rutile-type ruthenium dioxide, (1 0 0) surface, 11.2 Å thick layer by LDA → work function 6.02 eV [observed: RuO2 (P42/mnm): work function 4.95 eV (uniformly oxidised above 600 C)]
BaPdSiGe2 in I4mm, (1 0 0) surface, 4.5 Å thick layer by r²SCAN+SOC → work function 3.54 eV
SrAu3Sn3 in Pmmn, (0 1 0) surface, 11.2 Å thick layer by GGA-PBEsol → work function 4.02 eV
VRuAg2 in P4/nmm, (1 0 0) surface, 8.8 Å thick layer by SCAN+rVV10 → work function 4.33 eV
TaGeTe4 in Cmc2_1, nanosheet, 2-layer by MS-PBEl → work function 4.42 eV
AgAl3 in Pmmn, (0 1 0) surface, 4.0 Å thick layer by mTASK → work function 4.26 eV
TiRh2, thin (010)-oriented layer, thickness ~8 Å, Ni replacing the outermost Rh atoms by GGA-PBEsol → work function 4.24 eV
Ni2CuAl4 in R-3m, (11-20) surface, 8.1 Å thick layer by optB88-vdW → work function 4.50 eV
V5Mo7 in C2/m, (1 0 0) surface, 19.4 Å thick layer by r²SCAN → work function 4.63 eV
LuScO2 in R-3m, (11-20) surface, 8.6 Å thick layer by r²SCAN+rVV10 → work function 2.70 eV
TiTaMo3 in Fmm2, (1 1 0) surface, 10.4 Å thick layer by vdW-DF → work function 3.42 eV
Ti4Mo3 in C2/m, (0 0 1) surface, 10.4 Å thick layer by GGA-PBEsol → work function 3.92 eV
PdNi3In6 in P3m1, (11-20) surface, 8.8 Å thick layer by BEEF-vdW → work function 4.49 eV
TiGa2 in I4_1/amd, (0 0 1) surface, 6.0 Å thick layer by vdW-DF-cx → work function 4.00 eV
Sc2IrCoGa4 in Amm2, (0 1 0) surface, 6.1 Å thick layer by HISS → work function 4.35 eV
Ta5Mo4Pt in P4/mmm, (1 0 1) surface, 12.6 Å thick layer by r²SCAN+SOC (remark: doubtful: the cells may differ in a second way, such as a distortion that only some of them made, so their differences needn't come from the stated change) → work function 3.78 eV
ZrCuGe in Pnma, (001) surface, 14.6 Å film by HISS → work function 3.31 eV
Ti3Ni2Si4 in C2/m, (0 0 1) surface, 20.4 Å thick layer by r²SCAN → work function 3.86 eV
Y8Ti, (100) film, about 10 Å thick ({110} on the underlying cubic axes) by r²SCAN → work function 3.03 eV
K2IrO4 in C2/m, (0 0 1) surface, 17.4 Å thick layer by GGA-PBEsol → work function 3.10 eV
LaAgZn2 in Pnma, (0 0 1) surface, 5.1 Å thick layer by GGA-PBEsol → work function 2.87 eV
Nb2Ni2GeSi in Pmc2_1, (1 1 0) surface, 9.8 Å thick layer by HSE12s → work function 3.53 eV
HfZr2Ag in P4/mmm, (110) surface, 11.1 Å film by LDA → work function 3.41 eV
ordered Hf0.5Zr1.5S3 in C2/m, (0 1 0) surface, 10.7 Å thick layer by GGA-PBEsol → work function 4.12 eV
Ni2CuSn4 in R-3m, (10-11) surface, 3.6 Å thick layer by HISS (remark: doubtful) → work function 4.40 eV
Pd3Cu2 in P4/mmm, (1 1 0) surface, 7.7 Å thick layer by HSE06 → work function 4.98 eV
RhZnSn in F-43m, (1 1 0) surface, 10.7 Å thick layer by LDA → work function 4.67 eV
Co2Ni2GeSi3 in Fmm2, (1 1 0) surface, 11.0 Å thick layer by r²SCAN (remark: doubtful) → work function 4.87 eV
RhNiCuZn in F-43m, (1 1 0) surface, 10.2 Å thick layer by vdW-DF-cx (remark: doubtful: the cells may be in different spin or electronic states, so their differences needn't come from the stated change) → work function 4.87 eV
PtAu3 in R-3m, (11-20) surface, 5.7 Å thick layer by HSE06 → work function 4.96 eV
Ca3Pd2Au in Cmmm, (0 1 0) surface, 7.4 Å thick layer by HSE06 → work function 2.97 eV
Zr3As2 in Pnma, (100) surface, 10.5 Å film by r²SCAN+D3(BJ)-ATM → work function 3.80 eV